Be4IrAl in F-43m
functional: GGA-PBEsol
birefringence (extraordinary less ordinary index): 0.000